{"formula": "the reactant complex of the gas-phase protolysis PtF6 + PH3 → Pt(PH2)F5 + HF", "case": "triplet", "xc": "r2SCAN-D4//ωB97X-D3(BJ)", "remark": "not checked against measurements; strong spin-orbit coupling is left out", "enthalpy at 298 K relative to the separated reactants [kJ/mol]": -131.4}
{"formula": "SiH3N(CH3)2 adsorbed on Ni-terminated δ-Ni2Si(100) (axes b < a < c) precovered with 22.9 Ni per nm²", "case": "1.05 nm² cell", "xc": "r2SCAN+rVV10//rev-vdW-DF2", "remark": "the same calculation in rev-vdW-DF2 missed its lab check on clean surfaces; may include the slab's own magnetism; a pose with a barely broken bond is lower; an adsorbed state may be short-lived; it may split as it lands; the clean surface was searched harder than the layer", "change in adsorption energy from the clean surface (positive if weaker) [eV]": 0.37}
{"formula": "amorphous indium gallium oxide with an atomic In:Ga ratio of 2:1", "case": "O atom (bonded to 3 In and 1 Ga at 1.89 to 2.33 Å), defect-free, melt-quenched sample 4", "xc": "r2SCAN with semicore states", "remark": "such values missed their lab check; a learned potential made the glass", "quadrupole coupling C_Q of ¹⁷O [MHz]": 3.14}
{"formula": "N on O's site with added F near the interface of amorphous Al2O3 on amorphous InGaZnO4", "case": "6.5 Å into the amorphous InGaZnO4 from interface 1", "xc": "HISS", "remark": "one site in one model; includes a wider rearrangement of the stack; a lower state of another sort isn't counted; an unsure charge correction; its depth differs with its charge; not checked against measurements", "passivation reaction energy (negative if exothermic) exchanging atoms with F2 molecules (Fermi level at mid-gap of amorphous InGaZnO4) [eV]": -3.30, "passivation reaction energy (negative if exothermic) from HF, releasing 1/2 H2 (Fermi level at mid-gap of amorphous InGaZnO4) [eV]": -0.26}